Within HSE06-D3(BJ)//r2SCAN+rVV10, the reaction ZrI3* + F* + SiI4(g) → ZrI4* + SiFI3(g) at the added Zr atom (originally bonded to 6 F) on β-ZrF4(100) with one added ZrF4 unit (1.54 nm² cell) (remark: not checked against measurements) is found to have a reaction energy of the ligand uptake step of 0.18 eV.
The reaction Zr* + F* + Hacac(g) → Zr(acac)* + HF(g) at a top Zr atom (originally bonded to 6 F; already out on the surface, 6.4 Å from its lattice site) on surface-fluorinated monoclinic ZrO2(-111) (F coverage: 18.0 atoms/nm²) (after surface restructuring, in a cell of 1.33 nm²) was studied in r2SCAN+rVV10 (remark: not checked against measurements; includes a rearrangement of the surface; the surface has many rebuilt forms, and lower ones may exist; the surface is metastable, as it has a lower form), where its reaction energy of the ligand uptake step equals -0.89 eV.